Crystal	Space group	Method	Width of the hyperbolic frequency range [eV]	Average interband dielectric loss factor ε″ over the 800–2500 nm band
orthorhombic intermetallic RhCu₅Zn₆	Cmmm	r2SCAN meta-GGA	0.00	46
rhombohedral intermetallic Ni₄Ga₃	R3̄	r2SCAN meta-GGA	0.00	24
tetragonal intermetallic LaRh₂Al₂	I4/mmm	r2SCAN meta-GGA	0.00	44
Ni6SiAs	P4/mmm	r2SCAN meta-GGA	0.00	42
LaAg9Zn3	C2/m	r2SCAN meta-GGA	0.00	51
tetragonal intermetallic Ba₅Mg₄Ag₄	I4/m	r2SCAN meta-GGA	0.00	38
orthorhombic magnesium nickel arsenide MgNi₅As₃	Cmcm	r2SCAN meta-GGA	0.00	39
orthorhombic intermetallic BaSr₂Pt	Cmcm	r²SCAN+rVV10	0.00	28
orthorhombic intermetallic CaSc₅Ag₆	Immm	r2SCAN meta-GGA	0.00	16
Mg6PdCd2	P-62m	r2SCAN meta-GGA	0.00	57
Sc4MgCu5	P4/mmm	r2SCAN meta-GGA	0.00	23
orthorhombic copper fluoride Cu₂F₃	Imm2	r²SCAN+U	1.13	0.02
Sr2Mg2Al15	R-3m	r2SCAN meta-GGA	0.00	81
tetragonal intermetallic Sc₅PdCu₄	P4/mmm	r2SCAN meta-GGA	0.00	21
tetragonal intermetallic Sc₅Cu₄Au	P4/mmm	r2SCAN meta-GGA	0.00	22
tetragonal intermetallic Ca₃YZn₄	P4/mmm	r2SCAN meta-GGA	0.00	25
Pd2ZnSi	Cmcm	r2SCAN meta-GGA	0.00	35
tetragonal yttrium palladium germanide YPd₅Ge	P4/mmm	r2SCAN meta-GGA	0.00	17
tetragonal intermetallic BaMg₂In₂	P4/nmm	r2SCAN meta-GGA	0.00	24
Zr3Ru2Pt	P4/mmm	r2SCAN meta-GGA	0.00	37
tetragonal intermetallic Y₃Ir₂Au	P4/mmm	r2SCAN meta-GGA	0.00	32
orthorhombic intermetallic Ca₂Ag₉Zn₃	C222	r2SCAN meta-GGA	0.00	49
tetragonal yttrium rhodium copper germanide YRhCuGe₂	I4̄m2	r2SCAN meta-GGA	0.00	29
Sn5Sb4Te	Immm	r²SCAN+rVV10	0.00	40